1. monoclinic Nb2 S7 Se1 W2 [Pm]: DFT-LDA (remark: doubtful) density of states within about 0.4 eV of the Fermi level 0.452 states/eV per atom
2. trigonal C6 Hf1 Nb2 Ta2 Ti1 [P3m1], +2.4% strain along [0001], no Poisson relaxation: GGA-PBEsol density of states within about 0.4 eV of the Fermi level 0.313 states/eV per atom, energy relative to the unstrained cell 10.52 meV/atom, uniaxial stress, positive in tension 12.63 GPa
3. W3HfSe5Te3 [Pm]: PBE+D3(BJ) density of states within about 0.4 eV of the Fermi level 0.362 states/eV per atom
4. orthorhombic Rh1 Ru11 [Amm2], (010) plane strained biaxially by -1.2%: r²SCAN density of states within about 0.4 eV of the Fermi level 0.785 states/eV per atom, mean in-plane stress, positive in tension -8.719 GPa
5. Si3CGe2 [Cm], +1% biaxial strain in the (010) plane: WC density of states within about 0.4 eV of the Fermi level 0.150 states/eV per atom
6. rhombohedral La1 Ni3 [R-3m], (0001) plane strained biaxially by -1%: GGA-PBE (remark: doubtful) density of states within about 0.4 eV of the Fermi level 0.822 states/eV per atom
7. hexagonal Mo1 O6 Re1 [P6/mmm], (10-10) plane strained biaxially by +1%: GGA-PBEsol (remark: doubtful) density of states within about 0.4 eV of the Fermi level 0.241 states/eV per atom, energy relative to the unstrained cell 3.919 meV/atom
8. monoclinic MoTe2: GGA-PBE density of states within about 0.4 eV of the Fermi level 0.366 states/eV per atom
9. tetragonal Sn [P4/nmm], -2% strain applied along the [001] axis: LAK density of states within about 0.4 eV of the Fermi level 0.572 states/eV per atom, highest zone-centre vibration of the computed cell 91.01 cm⁻¹, uniaxial stress, positive in tension -2.418 GPa
10. tetragonal Hf1 O6 Ru1 Sr2 [I4/m]: r²SCAN density of states within about 0.4 eV of the Fermi level 0.243 states/eV per atom, spin polarisation near the Fermi level -99.94 %, largest spin moment on one atom 1.162 μB
11. orthorhombic Ca2 O4 Ta1 [Cmce]: DFT-LDA density of states within about 0.4 eV of the Fermi level 0.334 states/eV per atom
12. NbWTi2O8 [Immm], +1.5% uniaxial strain along [100]: GGA-PBEsol density of states within about 0.4 eV of the Fermi level 0.542 states/eV per atom, energy relative to the unstrained cell 1.933 meV/atom, uniaxial stress, positive in tension 4.035 GPa
13. β-Ag2Te [P21/c], sheared by +1.5% between the [010] and [100] axes: r²SCAN (remark: doubtful) density of states within about 0.4 eV of the Fermi level 0.040 states/eV per atom
14. C36 Laves phase NbCo2, under 5 GPa pressure: GGA-PBEsol density of states within about 0.4 eV of the Fermi level 1.461 states/eV per atom
15. trigonal ordered Si1.5Ge0.5C [P3m1], under 6 GPa pressure: GFN1-xTB (tight binding) density of states within about 0.4 eV of the Fermi level 0.135 states/eV per atom
16. TaSiC2 [P3m1], P3m1 order with 38% unlike pairs: RPBE density of states within about 0.4 eV of the Fermi level 0.313 states/eV per atom